According to r²SCAN+rVV10, atomic O adsorbed on bare tetragonal SrTiO3(001), SrO-ended (coverage of 0.83 nm⁻²) (remark: the real surface's reconstruction is left out) has a shortest O-Sr bond length between adsorbate and surface of 2.48 Å and a shortest bond length between adsorbate O and surface O of 1.50 Å.